First-principles data

Q: What does optB88-vdW give for ordered Ge0.6Si0.4 [No. 141]?
A: The enthalpy of formation is 0.03 eV per atom.

Q: What does SOGGA give for TiTaWAl [No. 216]?
A: The enthalpy of formation is -0.16 eV per atom.

Q: What does LAK give for Ag3PSe4 [No. 31] (remark: doubtful: it includes the strain energy of another functional's geometry)?
A: The enthalpy of formation is -0.19 eV per atom.

Task: estimate the optB88-vdW result for SnTeS4 [No. 10].
Answer: enthalpy of formation -0.26 eV per atom

Task: estimate the r²SCAN+rVV10 result for PdAl4Si [No. 123].
Answer: enthalpy of formation -0.31 eV per atom

Q: What does r2SCAN meta-GGA give for Cr3Co4Zn [No. 166]?
A: The enthalpy of formation is 0.16 eV per atom.

Q: What does vdW-DF3-opt1 give for La2Se3 [No. 11] (remark: doubtful: it includes the strain energy of another functional's geometry)?
A: The enthalpy of formation is -1.99 eV per atom.
As measured, La2Se3 (I-43d) has a formation enthalpy of -933.5 kJ/mol, or -1.935 eV/atom.

Task: estimate the HSE06 hybrid DFT result for SnPb3C2Ge2 [No. 25].
Answer: enthalpy of formation 0.98 eV per atom

Q: What does r2SCAN meta-GGA give for CaSc2TiO6 [No. 148]?
A: The enthalpy of formation is -3.56 eV per atom.

Task: estimate the WC result for TiIrAgAl6 [P4mm] (remark: doubtful: it includes the strain energy of another functional's geometry).
Answer: enthalpy of formation -0.19 eV per atom

Task: estimate the DFT (PBEsol) result for ZrNb2Pd3Zn6 [No. 44].
Answer: enthalpy of formation -0.29 eV per atom

Q: What does rev-vdW-DF2 give for Ir2ZnGe [No. 225]?
A: The enthalpy of formation is -0.17 eV per atom.

Q: What does DFT (PBEsol) give for Sc2TeSe3 [P1]?
A: The enthalpy of formation is -1.27 eV per atom.

Task: estimate the HSE06 hybrid DFT result for Hf2GeN [No. 194].
Answer: enthalpy of formation -1.13 eV per atom

Q: What does SOGGA11 give for Na3IF2 [No. 164]?
A: The enthalpy of formation is -1.94 eV per atom.

Q: What does DFT-LDA give for LuTaN2O [Pmc21] (remark: doubtful: it includes the strain energy of another functional's geometry)?
A: The enthalpy of formation is -2.21 eV per atom.